Simulation summary

Q: What does r2SCAN on HSE06 geometries give for Ni on Si's site in Si2N2O (Cmc21) (charge 0, spin 2, about C1 symmetry)?
A: The total net spin on nitrogen atoms is 1.63 electrons, the total net spin on nickel atoms is 1.97 electrons, the total net spin on oxygen atoms is 0.33 electrons and the total net spin on silicon atoms is 0.08 electrons.